Calculated properties

We ran LAK with a full core hole on r²SCAN geometries on an O atom (neighbours Ga at 1.89 Å (which has 5 O), Ga at 1.97 Å (4 O), Zn at 2.05 Å (4 O), Zn at 2.11 Å (4 O)) in amorphous gallium-zinc oxide (1:1 Ga:Zn) (defect-free, quenched sample 7, 1 eV broadening, energy scale calibrated to ZnO's measured peak) (remark: not checked against measurements; a learned potential made the glass) and found that its peak cross-section of the O K-edge absorption (1st of 2 peaks) is 1.00 Mb and its peak cross-section of the O K-edge absorption (2nd of 2 peaks) is 0.99 Mb.